Calculated properties

When V4CrOs [P3m1] is calculated with DFT-r2SCAN, the formation energy is -0.26 eV/atom.
We ran DFT-r2SCAN on MnPdO4 [Cmmm] and found that its formation energy is -1.19 eV/atom.
When rhombohedral BaTl2O2 [R-3m] is calculated with r²SCAN+rVV10, the formation energy is -1.55 eV/atom.
When hexagonal NiSm2As2 [P6_3/mmc] is calculated with DFT-r2SCAN, the formation energy is -1.42 eV/atom.
We ran DFT-r2SCAN on InGa7As8 [F-43m] and found that its formation energy is -0.43 eV/atom.
We ran DFT-r2SCAN on orthorhombic Al9Ir3Ca2 [Cmcm] and found that its formation energy is -0.81 eV/atom.
We ran r²SCAN+rVV10 on cubic PtBiSe [P2_13] and found that its formation energy is -0.39 eV/atom.
We ran DFT-HSE06 on SbIO5 [C2/c] and found that its formation energy is -0.60 eV/atom.
We ran DFT-r2SCAN on AgCdAlTe3 [Cm] and found that its formation energy is -0.46 eV/atom.
When orthorhombic MnLaSi2 [Cmcm] is calculated with DFT-r2SCAN, the formation energy is -0.66 eV/atom.
We ran r²SCAN+U on rhombohedral MoF3 [R-3c] and found that its formation energy is -2.79 eV/atom.
When CaPtGe [Pnma] is calculated with DFT-r2SCAN, the formation energy is -0.99 eV/atom.
When KTlBr4 [Pnna] is calculated with r²SCANh, the formation energy is -1.12 eV/atom.
When tetragonal HfBa2S4 [I4/mmm] is calculated with DFT-r2SCAN, the formation energy is -2.24 eV/atom.
When SbAsSe3 [Pnma] is calculated with HSE06+D3, the formation energy is -0.19 eV/atom.
When orthorhombic SnBa2Te3 [Pnma] is calculated with r²SCAN+rVV10, the formation energy is -1.38 eV/atom.
When orthorhombic Ni4CoLa [Cmmm] is calculated with DFT-r2SCAN, the formation energy is -0.17 eV/atom. In the lab, Ni4CoLa (CaCu5 type, P6/mmm) shows a formation enthalpy of -147.3 kJ/mol, or -0.2544 eV/atom (298 K).
When delafossite AgAlO2 [R-3m] is calculated with DFT-r2SCAN, the formation energy is -2.18 eV/atom.
We ran DFT-r2SCAN on trigonal AlGeO3 [P-31m] and found that its formation energy is -2.46 eV/atom.
We ran r²SCAN+rVV10 on Ag2Au3 [P4/m] and found that its formation energy is -0.07 eV/atom.
When BeCdSn2As4 [I-42m] is calculated with r²SCAN+rVV10, the formation energy is -0.21 eV/atom.
We ran r²SCAN+U on CuAs2O6 [C2/c] and found that its formation energy is -1.27 eV/atom.
When orthorhombic ZnNa2Br4 [Pnma] is calculated with DFT-HSE06, the formation energy is -1.45 eV/atom.
When orthorhombic BeMo2B [Amm2] is calculated with DFT-r2SCAN, the formation energy is -0.44 eV/atom.